Computed values

We ran DFT (r2SCAN) on the (110) surface of Nb5S2 [I4/mmm] (7.1 Å film) and found that its mean density of states in a window of roughly ±0.2 eV centred on E_F is 0.973 states/eV per atom. When the (110) surface of Co3Al [Fm-3m] (5.9 Å film) is calculated with hybrid DFT (HSE06) (remark: doubtful: the cells may be in different spin or electronic states, so their differences needn't come from the stated change), the mean density of states in a window of roughly ±0.2 eV centred on E_F is 0.269 states/eV per atom, the spin polarisation in the vicinity of the Fermi level is 19.03 % and the maximum local spin moment is 2.227 μ_B. We ran hybrid DFT (HSE06) on a (0001) film of Mn3Co (about 8 Å thick, with Ru for the outermost Co) and found that its mean density of states in a window of roughly ±0.2 eV centred on E_F is 0.549 states/eV per atom. We ran HSE12 on a film with its surfaces parallel to the (010) planes of Ti5In (thickness: approx. 12 Å) and found that its mean density of states in a window of roughly ±0.2 eV centred on E_F is 0.778 states/eV per atom. When a TiMnAl2(110) slab [P4/mmm] (5.9 Å thick layer) is calculated with SOGGA, the mean density of states in a window of roughly ±0.2 eV centred on E_F is 0.988 states/eV per atom, the spin polarisation in the vicinity of the Fermi level is -12.86 % and the maximum local spin moment is 3.346 μ_B. When a film with its surfaces parallel to the (001) planes of CrAl12 (thickness: approx. 8 Å) is calculated with rMS-RPBEl (remark: doubtful), the mean density of states in a window of roughly ±0.2 eV centred on E_F is 0.384 states/eV per atom. We ran DFT (r2SCAN) on a VNi2Ga(110) slab [P4/mmm] (5.6 Å thick layer) and found that its mean density of states in a window of roughly ±0.2 eV centred on E_F is 0.941 states/eV per atom. We ran optB86b-vdW on a Mg3IrAu2(110) slab [P4/mmm] (4.4 Å thick layer) and found that its mean density of states in a window of roughly ±0.2 eV centred on E_F is 0.673 states/eV per atom. We ran DFT (PBEsol) on a La2Pd6Zn(10-11) slab [P-3m1] (7.6 Å thick layer) and found that its mean density of states in a window of roughly ±0.2 eV centred on E_F is 0.299 states/eV per atom. We ran optB86b-vdW on an AgCuSn(110) slab [F-43m] (10.7 Å thick layer) (remark: doubtful) and found that its mean density of states in a window of roughly ±0.2 eV centred on E_F is 0.444 states/eV per atom. We ran DFT (r2SCAN) on a ScTi2N2(010) slab [Immm] (6.2 Å thick layer) and found that its mean density of states in a window of roughly ±0.2 eV centred on E_F is 0.559 states/eV per atom. We ran HISS on a Ba2YS3(11-20) slab [P-3m1] (12.5 Å thick layer) and found that its mean density of states in a window of roughly ±0.2 eV centred on E_F is 0.394 states/eV per atom.